First-principles data

Formula & Symmetry & Theory & G [GPa] & Young's modulus (Y) [GPa] & Poisson ratio & Mass per unit volume [g/cm³] & Inverse volume compressibility [GPa] & Universal anisotropy index A^U & experiment \\
\hline
cubic MgFeIr₂ & Fm3̄m & r²SCAN & 109 & 278 & 0.28 & 13.8 & 211 & 0.40 & - \\
BaPtZnIn & R3m & r²SCAN & 18.3 & 49.4 & 0.35 & 7.98 & 53.9 & 1.2 & - \\
orthorhombic Ca₂YSe₃ & Immm & r2SCAN+rVV10 & 42.4 & 104 & 0.23 & 4.54 & 64.3 & 0.88 & - \\
C18H22N4O6 & P-1 & r2SCAN+rVV10 & 6.2 & 16.3 & 0.32 & 1.51 & 13.6 & 7.5 & - \\
orthorhombic Ni₂HfGe & Cmcm & r²SCAN & 72.1 & 191 & 0.32 & 10.9 & 179 & 1.1 & - \\
Nb3SBr7 & P3m1 & r2SCAN+rVV10 & 20.1 & 50.2 & 0.25 & 5.22 & 28.3 & 3.4 & - \\
hexagonal SrNi₉P₅ & P6₃/mmc & r²SCAN & 71.4 & 188 & 0.32 & 6.63 & 172 & 0.16 & - \\
Hf2Ni2Sn & P4/mbm & r²SCAN & 74.3 & 192 & 0.29 & 11.8 & 154 & 0.23 & - \\
PrCrO3 & Pnma & r2SCAN+U & 98.9 & 253 & 0.28 & 6.85 & 187 & 0.21 & density = 6.949 g/cm³ (perovskite, from unit-cell volume) \\
Y3Ag4MnS8 & C2/m & r²SCAN & 16.3 & 44.9 & 0.37 & 5.00 & 52.0 & 5.4 & - \\
orthorhombic LaSn & Cmcm & r²SCAN & 33.0 & 83.5 & 0.27 & 6.63 & 59.3 & 1.4 & - \\
orthorhombic MnSO₃·3H₂O & P2₁2₁2₁ & r2SCAN+U+rVV10 & 21.6 & 56.3 & 0.30 & 2.47 & 47.5 & 0.37 & MnSO3(H2O)3 (gravegliaite, Pnma): density = 2.39 g/cm³ (single crystal, calculated from X-ray cell) \\
hexagonal Eu₄OBr₆ & P6₃mc & r2SCAN+rVV10 & 15.6 & 41.3 & 0.32 & 6.02 & 37.8 & 0.04 & - \\
orthorhombic Y₄Pd₃Al & Pmm2 & r²SCAN & 24.7 & 67.3 & 0.36 & 6.33 & 79.9 & 0.78 & - \\
orthorhombic BaCaGa₄ & Immm & r²SCAN & 30.8 & 75.5 & 0.23 & 4.83 & 44.7 & 0.39 & - \\
orthorhombic Al₂SnO₄ & Ama2 & r²SCAN & 35.4 & 90.0 & 0.27 & 3.99 & 64.5 & 1.4 & - \\
monoclinic NaRuH₂Cl₈ & C2/m & r2SCAN+rVV10 & 7.0 & 17.6 & 0.26 & 2.54 & 11.8 & 1.3 & - \\
tetragonal Y₂ZrInO & P4/mmm & r²SCAN & 48.3 & 124 & 0.28 & 6.42 & 91.4 & 0.24 & - \\
rhombohedral Sc₂Zr₂Rh₃ & R3̄m & r²SCAN & 50.9 & 135 & 0.32 & 7.18 & 127 & 1.0 & - \\
rhombohedral NbSb₃(PO₄)₆ & R3 & r²SCAN & 30.4 & 78.5 & 0.29 & 3.62 & 62.5 & 1.4 & - \\
trigonal Cu₂FeF₉ & P3̄m1 & r2SCAN+U & 56.1 & 145 & 0.29 & 3.67 & 116 & 2.7 & - \\
rhombohedral MnSc₃Se₆ & R3 & r²SCAN & 11.5 & 32.7 & 0.42 & 4.68 & 67.0 & 13 & - \\
CaPtAs & I41md & r²SCAN & 34.0 & 91.2 & 0.34 & 8.07 & 90.4 & 0.23 & - \\
tetragonal barium indate & P4/mmm & r²SCAN & 37.9 & 102 & 0.34 & 6.55 & 104 & 3.1 & - \\
Zr2Cu2Ga3 & Cmcm & r²SCAN & 76.6 & 192 & 0.25 & 7.54 & 130 & 0.33 & - \\
orthorhombic CuZn₂Al & Pmmn & r²SCAN & 56.2 & 143 & 0.28 & 6.76 & 102 & 1.0 & - \\
double perovskite barium calcium tungstate & Fm3̄m & r²SCAN & 70.8 & 179 & 0.26 & 6.65 & 125 & 0.21 & - \\
Ag2InAsSe4 & P1 & r2SCAN+rVV10 & 17.7 & 46.4 & 0.31 & 6.59 & 39.3 & 0.43 & - \\
tetragonal ZnNi₂O₄ & I4₁/amd & r2SCAN+U & 69.3 & 184 & 0.33 & 5.93 & 182 & 0.73 & - \\
tetragonal HfFe₂Pd₉ & P4/mmm & r²SCAN & 75.2 & 199 & 0.32 & 11.6 & 187 & 0.79 & - \\
trigonal TiIrZn & P3̄m1 & r²SCAN & 60.3 & 164 & 0.36 & 11.6 & 193 & 4.4 & - \\
hexagonal Ba₃MgPt₂O₉ & P6₃/mmc & r²SCAN & 49.3 & 129 & 0.31 & 7.76 & 114 & 0.57 & - \\